Within PET-OMAD-S (machine-learned potential), Pt3Cu5 in R-3m is found to have a G_Hill of 70.24 GPa, a Hill Young's modulus E_H of 187.6 GPa, a c11 of 312.1 GPa, a c12 of 139.4 GPa, a c13 of 125.6 GPa and a c33 of 302.7 GPa. TiWN in P31m, no. 157 was studied in HSE06, where its average DOS within approximately ±0.2 eV of the Fermi level equals 0.298 states/eV per atom. CaAs2S4 in R-3m, no. 166 was studied in PBEsol+D3, where its V/N equals 20 A^3/atom. Y2ScInN4 in P4/mmm, no. 123 (+1.5% biaxial strain in the (001) plane) was studied in PBEsol, where its V/N equals 14 A^3/atom. LaPdCuZn in R3m, no. 160 (-1.2% biaxial strain in the (11-20) plane) was studied in HSE06, where its lowest Γ-point phonon frequency excluding acoustic modes (imaginary reported as negative) equals 82.65 cm-1. Within r2SCAN, AgCuIn in I4mm, no. 107 (-1.5% biaxial strain in the (100) plane) is found to have an average DOS within approximately ±0.2 eV of the Fermi level of 0.237 states/eV per atom, an average Fermi velocity of 12.30 10⁵ m/s, a strain energy of 0.495 meV per atom and an average in-plane stress (σ_xx + σ_yy)/2 (tensile > 0) of 0.059 GPa. Within PET-MAD-S 1.6 (machine-learned potential), Sr2Ga2Al2TeS7 in Cm, no. 8 is found to have a V/N of 25 A^3/atom. Hg2Zn3S2Te3 in R3m (+1% biaxial strain in the (10-10) plane) was studied in r2SCAN, where its V/N equals 28 A^3/atom. Within MACE-MPA-0 (machine-learned potential), Au2Ni3Sn2 in R-3m, no. 166 (remark: without LO-TO splitting) is found to have a top zone-centre optical mode of 208 cm-1. Co2WSi2 in Fmmm, no. 69 was studied in LDA, where its V/N equals 12 A^3/atom. α-ZnP2 in P43212 (-2.25% uniaxial strain along [001]) was studied in r2SCAN, where its strain energy equals 3.370 meV per atom and its uniaxial tensile stress (negative in compression) equals -2.415 GPa. Ba2SrLa3N3O3 in Cm, no. 8 was studied in SOGGA11, where its mean clamped-ion dielectric constant equals 6.287 and its isotropically averaged refractive index n(λ → ∞) equals 2.507.